Calculated properties

zinc-blende GaAs (F-43m), Sr on Ga's site, charge -1, Sr relaxed off the site by HSE06 (remark: from a small supercell, whose images affect the defect strongly) => Sr self-force constant along the softest principal axis 5.1 eV/Å², on-site force constant of Sr along the intermediate principal axis 5.1 eV/Å², on-site force constant of Sr along the stiffest direction 9.7 eV/Å²